Relaxed structures from a DFT study of the aqueous cleavage of the Sn-O bond of Sn(OH)3-OSn(OH)3 (a cluster model of SnO2) by F⁻; 2 further explicit waters

They can include metastable forms and fragments. Learned potentials proposed many of the starting structures.

An intermediate (1 F, 10 H, 9 O and 2 Sn atoms, charge -1, singlet), relaxed in B3LYP-D4 in a continuum of water:
22
pbc="F F F"
O 1.617 3.146 -1.116
Sn 0.638 1.402 -1.109
O -0.399 1.914 -2.784
O 1.445 -0.328 -1.804
O -0.84 0.936 0.1
Sn -1.104 -0.702 1.284
O 0.719 -0.3 2.194
O -2.765 -1.287 0.244
O -1.218 -2.392 2.426
F -2.123 0.429 2.63
O 0.151 -1.988 -0.175
O 2.101 1.015 0.544
H 1.276 3.712 -1.829
H -1.102 1.269 -2.961
H 1.189 -0.469 -2.73
H 1.117 -1.097 2.578
H 0.665 -1.461 -0.858
H -2.045 -2.863 2.243
H -0.413 -2.6 -0.675
H 2.427 1.83 0.958
H 1.623 0.467 1.285
H -2.96 -0.631 -0.443
